[r2SCAN] KAu4Ga (Cmcm): calculated energy band gap = 0.00 eV